According to AMSET without the carriers' screening of phonons (r2SCAN's bands fitted to HSE06's, with spin-orbit coupling), Ru2HfSi in Fm-3m, No. 225 (temperature: 600, bands: hse06, carriers: holes, doping: 19) has a relative contribution of polar optical phonons to hole scattering in the pure crystal at 600 K of 87 %, a 1/τ_POP (holes, pure crystal, 600 K) of 31.0 per ps and a thermoelectric power from AMSET for 10¹⁹ holes/cm³ at 600 K of 249 μV/K.
At the AMSET without the carriers' screening of phonons (r2SCAN's bands fitted to HSE06's, with spin-orbit coupling) level, chalcopyrite BeSnAs2 in I-42d, No. 122 shows a relative contribution of polar optical phonons to hole scattering in the pure crystal at 600 K of 91 %, an AMSET p-type PF_best/PF_worst at 600 K and the optimal doping for the best axis of 1.1, a peak thermoelectric power factor (PF) for holes along the most favorable axis calculated with AMSET at 600 K of 36.0 μW/(cm K²), a hole conductivity σp from AMSET (10¹⁹ holes/cm³, 600 K) of 145 S/cm and a hole drift mobility μ computed using AMSET at a carrier density of 10¹⁹ cm⁻³ and 600 K of 91 cm²/Vs.
At the AMSET without the carriers' screening of phonons (r2SCAN's bands fitted to HSE06's, with spin-orbit coupling) level, Bi2SnTe4 in R-3m, No. 166 (temperature: 600, bands: hse06, carriers: holes, doping: 19) shows a relative contribution of polar optical phonons to hole scattering in the pure crystal at 600 K of 88 %, a 1/τ_POP (holes, pure crystal, 600 K) of 87.4 per ps and a thermoelectric power from AMSET for 10¹⁹ holes/cm³ at 600 K of 133 μV/K.
According to AMSET without the carriers' screening of phonons (r2SCAN's bands fitted to HSE06's, with spin-orbit coupling), hexagonal antiperovskite Ba3BiN has a relative contribution of polar optical phonons to hole scattering in the pure crystal at 600 K of 99 %, an AMSET p-type PF_best/PF_worst at 600 K and the optimal doping for the best axis of 1.9, a peak thermoelectric power factor (PF) for holes along the most favorable axis calculated with AMSET at 600 K of 6.0 μW/(cm K²), a hole conductivity σp from AMSET (10¹⁹ holes/cm³, 600 K) of 48 S/cm and a hole drift mobility μ computed using AMSET at a carrier density of 10¹⁹ cm⁻³ and 600 K of 30 cm²/Vs.
According to AMSET without the carriers' screening of phonons (r2SCAN's bands fitted to HSE06's, with spin-orbit coupling), hexagonal GeSb2Te4 in R-3m (temperature: 600, bands: hse06, carriers: holes, doping: 19) has a relative contribution of polar optical phonons to hole scattering in the pure crystal at 600 K of 88 %, a 1/τ_POP (holes, pure crystal, 600 K) of 60.8 per ps, a hole conductivity σp from AMSET (10¹⁹ holes/cm³, 600 K) of 201 S/cm and a thermoelectric power from AMSET for 10¹⁹ holes/cm³ at 600 K of 262 μV/K.
According to AMSET without the carriers' screening of phonons (r2SCAN's bands fitted to HSE06's, with spin-orbit coupling), Cu3HgZn2GaSiTe8 in P2, No. 3 has a relative contribution of polar optical phonons to hole scattering in the pure crystal at 600 K of 95 %, an AMSET p-type PF_best/PF_worst at 600 K and the optimal doping for the best axis of 1.1, a peak thermoelectric power factor (PF) for holes along the most favorable axis calculated with AMSET at 600 K of 20.5 μW/(cm K²), a hole conductivity σp from AMSET (10¹⁹ holes/cm³, 600 K) of 72 S/cm and a hole drift mobility μ computed using AMSET at a carrier density of 10¹⁹ cm⁻³ and 600 K of 45 cm²/Vs.
According to AMSET without the carriers' screening of phonons (r2SCAN's bands fitted to HSE06's, with spin-orbit coupling), BiSiTe3 in R-3, No. 148 (temperature: 600, bands: hse06, carriers: holes, doping: 19) has a relative contribution of polar optical phonons to hole scattering in the pure crystal at 600 K of 94 %, a 1/τ_POP (holes, pure crystal, 600 K) of 120.4 per ps, a hole conductivity σp from AMSET (10¹⁹ holes/cm³, 600 K) of 41 S/cm and a thermoelectric power from AMSET for 10¹⁹ holes/cm³ at 600 K of 303 μV/K.
According to AMSET without the carriers' screening of phonons (r2SCAN's bands fitted to HSE06's, with spin-orbit coupling), YScTe2SeS in P1, No. 1 (temperature: 600, bands: hse06, carriers: holes, doping: 19) has a relative contribution of polar optical phonons to hole scattering in the pure crystal at 600 K of 75 %, a 1/τ_POP (holes, pure crystal, 600 K) of 68.6 per ps, a hole conductivity σp from AMSET (10¹⁹ holes/cm³, 600 K) of 190 S/cm and a thermoelectric power from AMSET for 10¹⁹ holes/cm³ at 600 K of 371 μV/K.
At the AMSET without the carriers' screening of phonons (r2SCAN's bands fitted to HSE06's, with spin-orbit coupling) level, MgGa2SiAs4 in I-42m shows a relative contribution of polar optical phonons to hole scattering in the pure crystal at 600 K of 90 %, an AMSET p-type PF_best/PF_worst at 600 K and the optimal doping for the best axis of 1.1, a peak thermoelectric power factor (PF) for holes along the most favorable axis calculated with AMSET at 600 K of 31.6 μW/(cm K²), a hole conductivity σp from AMSET (10¹⁹ holes/cm³, 600 K) of 73 S/cm and a hole drift mobility μ computed using AMSET at a carrier density of 10¹⁹ cm⁻³ and 600 K of 45 cm²/Vs.
At the AMSET without the carriers' screening of phonons (r2SCAN's bands fitted to HSE06's, with spin-orbit coupling) level, BaSrMgP2 in Cmc21, No. 36 shows a relative contribution of polar optical phonons to hole scattering in the pure crystal at 600 K of 92 %, an AMSET p-type PF_best/PF_worst at 600 K and the optimal doping for the best axis of 3.0, a peak thermoelectric power factor (PF) for holes along the most favorable axis calculated with AMSET at 600 K of 8.0 μW/(cm K²), a hole conductivity σp from AMSET (10¹⁹ holes/cm³, 600 K) of 8 S/cm and a hole drift mobility μ computed using AMSET at a carrier density of 10¹⁹ cm⁻³ and 600 K of 5 cm²/Vs.
According to AMSET without the carriers' screening of phonons (r2SCAN's bands fitted to HSE06's, with spin-orbit coupling), BaAu2SnS4 in I222, No. 23 has a relative contribution of polar optical phonons to hole scattering in the pure crystal at 600 K of 91 %, an AMSET p-type PF_best/PF_worst at 600 K and the optimal doping for the best axis of 2.6, a peak thermoelectric power factor (PF) for holes along the most favorable axis calculated with AMSET at 600 K of 4.4 μW/(cm K²), a hole conductivity σp from AMSET (10¹⁹ holes/cm³, 600 K) of 14 S/cm and a hole drift mobility μ computed using AMSET at a carrier density of 10¹⁹ cm⁻³ and 600 K of 9 cm²/Vs.
At the AMSET without the carriers' screening of phonons (r2SCAN's bands fitted to HSE06's, with spin-orbit coupling) level, MgHgSn2P4 in I-4, No. 82 shows a relative contribution of polar optical phonons to hole scattering in the pure crystal at 600 K of 91 %, an AMSET p-type PF_best/PF_worst at 600 K and the optimal doping for the best axis of 1.0, a peak thermoelectric power factor (PF) for holes along the most favorable axis calculated with AMSET at 600 K of 35.7 μW/(cm K²), a hole conductivity σp from AMSET (10¹⁹ holes/cm³, 600 K) of 46 S/cm and a hole drift mobility μ computed using AMSET at a carrier density of 10¹⁹ cm⁻³ and 600 K of 29 cm²/Vs.
According to AMSET without the carriers' screening of phonons (r2SCAN's bands fitted to HSE06's, with spin-orbit coupling), Cd3Se2S in Cc, No. 9 has a relative contribution of polar optical phonons to hole scattering in the pure crystal at 600 K of 93 %, an AMSET p-type PF_best/PF_worst at 600 K and the optimal doping for the best axis of 1.2, a peak thermoelectric power factor (PF) for holes along the most favorable axis calculated with AMSET at 600 K of 9.2 μW/(cm K²), a hole conductivity σp from AMSET (10¹⁹ holes/cm³, 600 K) of 14 S/cm and a hole drift mobility μ computed using AMSET at a carrier density of 10¹⁹ cm⁻³ and 600 K of 8 cm²/Vs.
At the AMSET without the carriers' screening of phonons (r2SCAN's bands fitted to HSE06's, with spin-orbit coupling) level, Na2MgSi in F-43m shows a relative contribution of polar optical phonons to hole scattering in the pure crystal at 600 K of 83 %, an AMSET p-type PF_best/PF_worst at 600 K and the optimal doping for the best axis of 1.0, a peak thermoelectric power factor (PF) for holes along the most favorable axis calculated with AMSET at 600 K of 53.6 μW/(cm K²), a hole conductivity σp from AMSET (10¹⁹ holes/cm³, 600 K) of 55 S/cm and a hole drift mobility μ computed using AMSET at a carrier density of 10¹⁹ cm⁻³ and 600 K of 34 cm²/Vs.
According to r2SCAN, K2InGaSn4 in Cc, No. 9 (temperature: 600, carriers: holes, doping: 19) has a relative contribution of polar optical phonons to hole scattering in the pure crystal at 600 K of 69 %, a 1/τ_POP (holes, pure crystal, 600 K) of 17.9 per ps, a hole deformation potential of 2.6 eV, a high-frequency dielectric constant used as input to AMSET of 20.4, a static permittivity entered in the AMSET transport calculation of 22.9 and an effective energy of the polar optical phonons of 9 meV.
At the AMSET without the carriers' screening of phonons (r2SCAN's bands fitted to HSE06's, with spin-orbit coupling) level, Au2InGaTe4 in Pccm, No. 49 shows a relative contribution of polar optical phonons to hole scattering in the pure crystal at 600 K of 83 %, an AMSET p-type PF_best/PF_worst at 600 K and the optimal doping for the best axis of 3.5, a peak thermoelectric power factor (PF) for holes along the most favorable axis calculated with AMSET at 600 K of 35.3 μW/(cm K²), a hole conductivity σp from AMSET (10¹⁹ holes/cm³, 600 K) of 13 S/cm and a hole drift mobility μ computed using AMSET at a carrier density of 10¹⁹ cm⁻³ and 600 K of 8 cm²/Vs.